Computed values

With r²SCAN, we obtain for TiPt6Sn (space group P4/mmm) an E_f of -0.67 eV/atom.